DFT results

At the an independent-particle absorption spectrum (PBE, shifted to HSE06's gap) level, LiNdS2 in Pm (gap: HSE06, wavelength: 589, thickness: 500) (remark: 4f levels left out) shows a calculated absorption onset relative to the band gap of 1.63 eV, an α at λ = 589 nm of 0.44 per μm, a photovoltaic efficiency limit for an absorber thickness of 500 nm of 13.6 %, a real refractive index (589 nm) of 2.65 and a Δn(589 nm) of 0.133.